According to r2SCAN, Ti_Zr at the (0001) I2 stacking fault in hexagonal Zr (P6_3/mmc, #194) has a nearest-neighbour distance of Ti at the site closest to the fault plane of 3.131 Å, a distance between Ti and its closest neighboring atom, far from the fault of 3.131 Å and a relaxation volume far from the fault of -6.1 Å^3.
According to HSE06-D3(BJ)//r2SCAN+rVV10, the reaction [C5H7O2]* + AlMe2(OiPr) → Me* + [C5H7O2]AlMe(OiPr)* (AlMe2(OiPr) = isopropoxodimethylaluminium) at a full inhibitor layer of acetylacetone (enol) (bound by Hacac + OH* → C5H7O2* + H2O; 3.6 per nm²), less one molecule per cell, on a-Al2O3 with a surface OH coverage of 7.2 per nm² (surface cell area 1.11 nm²) (remark: not checked against measurements; a higher saddle may lie on the way; one patch of a glass that a learned potential made; the slab has a lower form) has an ETS − E(separated reactants) of -0.02 eV and an activation energy Ea referenced to the adsorbed state of 1.33 eV.
According to r2SCAN+rVV10, initially bare Si0.5Ge0.5(100), with buckled dimers (p(2×2)), after adsorbing 16.3 F per nm² (1.23 nm² cell) (remark: a rebuilt layer, which a real surface needn't reach; from a provisional projection; one random arrangement of the alloy) has an average F–Si ICOHP of added F bonded to 1 Si of -8.68 eV and a ⟨ICOBI⟩(F–Si), added F, CN_Si = 1 of 0.69.
According to r2SCAN-D4//ωB97X-D3(BJ), the gas-phase dissociation SnMe3(OSiMe3) → SnMe2(OSiMe3) + CH3 (remark: not checked against measurements) has a bond cleavage energy at 0 K of 2.65 eV.
At the HSE06 level, an O vacancy with added 2 H near the interface of nitrided SiO2 on the polar faces of 4H-SiC (0.9 Å into the amorphous SiO2 from interface 1, the Si face, (0001), of 4H-SiC against nitrided SiO2) (remark: one site in one model; a metastable level; this method missed its lab check) shows an Et − Ev (+2/+1), 4H-SiC of 1.59 eV.
According to RPBE//rev-vdW-DF2, the Langmuir–Hinshelwood reaction of Co(acac)2 with atomic oxygen to give Co(CH3C(O)CHC(CH2)O)(acac)* and OH* on the Co(0001) facet (acac: acetylacetonate) (remark: this method puts whole depositions too far uphill) has a ΔEr (each adsorbed species calculated separately) of 0.14 eV.
According to PBEsol, P substituting for Al at the Σ5 (310)[001] symmetric tilt grain boundary in CsCl-type RhAl (one solute atom per 0.84 nm²) (remark: not checked against measurements; the solute relaxes over 1 Å off that site) has an energy change on moving the solute from a substitutional site in bulk RhAl to the most stable segregation site of -1.32 eV.
According to r2SCAN-D4//ωB97X-D3(BJ), the reaction SiF3(OAc)(g) → SiF3(g) + OAc(g) (remark: not checked against measurements) has a bond cleavage energy at 0 K of 4.90 eV.
At the r2SCAN level, an O atom (bonded to 1 In and 2 Ga; to 2 In and 2 Ga without the defect; 1.80 Å from the defect) at interstitial H (charge -1; as a hydroxyl; nearest metals Ga at 2.4 Å, Ga at 2.4 Å, In at 2.6 Å, In at 2.7 Å and In at 2.9 Å) in a-InGaZnO4 (cooling rate 3 K/ps) (remark: not checked against measurements; a learned potential made the glass; metals trap two of the electrons, and in HSE06 such forms are almost never as stable as charge +1; without the cell's charged background, about 0.2 eV higher per unit of positive charge; with the core hole its sign may differ) shows a ΔEB(O 1s, initial state) with respect to the pristine-film O average of -0.28 eV and an O 1s binding energy shift in the initial-state approximation, relative to the same atom without the defect of -0.50 eV.
According to harmonic transition-state theory on r2SCAN+rVV10//rev-vdW-DF2, the elementary step MoF6* + Zn* → MoF5* + ZnF* on Mo(110) (remark: the same calculation in rev-vdW-DF2 missed its lab check on barriers; only an estimate, as no saddle converged; further bonds break past the saddle) has a log10 kb (s⁻¹ per site, unit coverages) at 300 °C of -5.1.
According to r2SCAN+rVV10//rev-vdW-DF2, an adlayer of NiCp on Ni/Si-terminated NiSi(010) (axes b < a < c) (supercell area of 1.16 nm²) (remark: not checked against measurements) has a mean formation energy per adsorbate at 0.9 per nm², against Ni(s), CH4(g) and H2(g) of 4.46 eV, a mean formation energy per adsorbate at 1.7 per nm², against Ni(s), CH4(g) and H2(g) of 4.74 eV and a mean formation energy per adsorbate at 2.6 per nm², against Ni(s), CH4(g) and H2(g) of 4.88 eV.
According to HSE06-D3(BJ)//r2SCAN+rVV10, the reaction OH* + Hacac → acac* + H2O (Hacac = acetylacetone (enol)) on a-HfO2 with a surface OH coverage of 6.7 per nm² (surface cell area 1.19 nm²) (remark: r2SCAN+rVV10 missed its lab check on barriers; one patch of a glass that a learned potential made) has an activation energy Ea referenced to the adsorbed state of 0.40 eV and an ETS − E(separated reactants) of -1.06 eV.
At the r2SCAN+rVV10 level, a C atom (in C4H12NSi; bonded to 3 H and Si; one of 2 alike) of the adsorbed product of the step O-H* + SiMe2(NMe2)2 → O-SiMe2(NMe2)* + HNMe2 on α-cristobalite SiO2(101) slab with single (Q3) silanols at a coverage of 4.9 nm⁻² (at a coverage of 0.61/nm²) (remark: the product may have lower forms) shows a bond length d(C-H) of 1.09 Å, a bond length d(C-Si) of 1.85 Å and a Δz above the uppermost heavy atom of the adsorbate-free surface of 2.7 Å.
At the rev-vdW-DF2 level, the reaction chain-C6* → CCCC* + C2* on Si-terminated C54-TiSi2(111) (chain-C6: a chain of bare carbon atoms) (remark: this method missed its lab check; the surface itself rearranges) shows a reaction barrier measured from the adsorbed reactant of 0.99 eV.
At the PBEsol level, Cu self-diffusion along the coincidence interface of Cu(111) with O-terminated α-quartz SiO2(0001) (surface cell ratio 4:1, misorientation 0°, ε1 = 2.8% and ε2 = 2.8% in SiO2) (remark: the same calculation in r2SCAN missed its lab check; an idealized interface) shows an energy required to form a Cu vacancy of 0.08 eV and an E_f(Cu_i) of 0.57 eV.
At the ωB97X-D3(BJ) level, gaseous FeCp(SiH3)(CO)2⁺ (doublet, cation of: dicarbonyl(cyclopentadienyl)(silyl)iron) shows a Hirshfeld charge on Fe of 0.10 e, a sum of Hirshfeld atomic charges over the C5H5 ligand of 0.44 e, a Hirshfeld partial charge on the silyl ligand of 0.13 e, a Hirshfeld group charge per coordinated carbonyl of 0.16 e, a Fe Hirshfeld spin population of 0.96 and a cyclopentadienyl ligand spin population from Hirshfeld analysis of 0.01.